LDA+SOC predicts that a sheet of SiSSe (two layers, parallel, Se over Se) (remark: doubtful) has an EA of 5.7 eV.
DFT-LDA predicts that an isolated sheet of MoTe₂ has an EA of 3.9 eV.
LDA+SOC predicts that an isolated sheet of ZrS₂ (bilayer, one layer rotated by 180°, S directly above Zr) (remark: doubtful) has an EA of 5.6 eV.
HSE06 hybrid DFT predicts that an isolated sheet of MoS₂ (double layer, 180° relative rotation, S facing a hollow of the other layer) has an EA of 4.1 eV.
DFT-LDA predicts that a sheet of PtSSe (remark: doubtful) has an EA of 5.1 eV.
r2SCAN+rVV10 predicts that a sheet of InGaSe2 (two layers, parallel, Se over In) (remark: doubtful) has an EA of 4.7 eV.
HSE06 hybrid DFT gives an isolated sheet of SnS₂ (bilayer, parallel stacking, S above subsurface S) an EA of 5.0 eV.
rVV10 predicts that an isolated sheet of SnSb₂Te₄ has an EA of 4.5 eV.
DFT-LDA predicts that an isolated sheet of Hf₂N₂IBr (parallel bilayer, I-on-Br stacking) (remark: doubtful) has an EA of 5.0 eV.
HSE06 hybrid DFT predicts that an isolated sheet of CdBr₂ (two monolayers in the same orientation, bromine above bromine) has an EA of 3.7 eV.
r2SCAN+rVV10 gives a sheet of BiSbSe2Te (two layers, parallel, Se over Se) an EA of 4.7 eV.
DFT-LDA predicts that an isolated sheet of Bi₂Te₃ (parallel bilayer, Te-on-Bi stacking) has an EA of 4.6 eV.
DFT (PBEsol) gives a sheet of MoSSe (two layers, parallel, Se over Mo) (remark: doubtful) an EA of 5.2 eV.
PBE+D3(BJ) gives a sheet of SnSSe (two layers, parallel, S over S) (remark: doubtful) an EA of 5.0 eV.
DFT-LDA predicts that a sheet of WSe2 (two layers, parallel, Se over Se) has an EA of 3.9 eV.
DFT-LDA gives an isolated sheet of ZrSeTe (untwisted bilayer, Te facing a hollow of the other layer) (remark: doubtful) an EA of 5.4 eV.